Calculated properties

When rhombohedral MgHgO$_{2}$ (No. 166) is calculated with NEVPT2, the position of the ³T_2(³F) band of Ni²⁺ is 1.068 eV, the ³T1(F) crystal-field transition energy of divalent nickel is 1.80 eV and the energy of the ³T_1(³P) absorption band of Ni²⁺ is 3.40 eV. When MgCrO4 (Cmcm) is calculated with NEVPT2, the position of the ³T_2(³F) band of Ni²⁺ is 1.07 eV, the ³T1(F) crystal-field transition energy of divalent nickel is 1.83 eV and the energy of the ³T_1(³P) absorption band of Ni²⁺ is 3.44 eV.